Computed values

With r2SCAN meta-GGA, we obtain for Hf5Ga4Pb [Cmcm, No. 63] a net moment of 0.00 μB per atom. Calculations on PbCuO2Br [Cmcm, No. 63] with r2SCANh yield a net moment of 0.00 μB per atom. Calculations on Ra3FeO5 [I4/mcm, No. 140] with r2SCAN meta-GGA yield a net moment of 0.00 μB per atom. Calculations on K2Ag2F9 [Cm, No. 8] with r2SCAN meta-GGA (remark: the magnetic order is undecided) yield a net moment of 0.08 μB per atom. Calculations on PaTc2Sn [Fm-3m, No. 225] with r2SCAN meta-GGA yield a net moment of 0.00 μB per atom. With r2SCAN meta-GGA, we obtain for CsZn4TlSb4 [I4, No. 79] a net moment of 0.00 μB per atom. With r2SCAN meta-GGA, we obtain for Ca2NiSi2 [C2/m] a net moment of 0.00 μB per atom. Calculations on Pt2SnSe6 [P-31m, No. 162] with r2SCAN+rVV10 yield a net moment of 0.00 μB per atom. With r2SCAN+rVV10, we obtain for InTaCl6 [C2/c, No. 15] a net moment of 0.00 μB per atom. With DFT (PBEsol), we obtain for Cs2LiAlF6 [R-3m, No. 166] a net moment of 0.00 μB per atom. Calculations on ordered MoTe1.5Se0.5 [R3m, No. 160] with r2SCAN+rVV10 yield a net moment of 0.00 μB per atom. Calculations on IO2 [P21/c, No. 14] with r2SCAN meta-GGA yield a net moment of 0.00 μB per atom. Calculations on Cs3TeI [R3c, No. 161] with r2SCAN meta-GGA yield a net moment of 0.00 μB per atom. Calculations on Cr4FeGaSi2 [I4/mcm] with r2SCAN meta-GGA yield a net moment of 0.42 μB per atom. Calculations on Tl5Mo6Te9 [Pm] with r2SCAN meta-GGA yield a net moment of 0.00 μB per atom. With HSE06 hybrid DFT, we obtain for Be2ThB2O7 [Pmn21] a net moment of 0.00 μB per atom. With r2SCAN+U+rVV10, we obtain for Ac2NiO4 [Immm, No. 71] a net moment of 0.00 μB per atom. Calculations on ReOs3B [P-3m1, No. 164] with r2SCAN meta-GGA yield a net moment of 0.00 μB per atom. Calculations on La2CoCrO6 [P21/c, No. 14] with HSE06 hybrid DFT yield a net moment of 0.30 μB per atom. With DFT (PBE), we obtain for SmPdSn [P-62m] (remark: 4f moments left out) a net moment of 0.00 μB per atom. Calculations on antifluorite Ag2Te with DFT (PBE) yield a net moment of 0.00 μB per atom. Calculations on (C4H8O2)(Br2)2 [P-1] with r2SCAN+D4 yield a net moment of 0.00 μB per atom. Calculations on NaFe(SeO3)2 [P21/c, No. 14] with r2SCAN meta-GGA yield a net moment of 0.00 μB per atom. With HSE06 hybrid DFT, we obtain for LaEuFe2O6 [Pmn21, No. 31] a net moment of 0.60 μB per atom.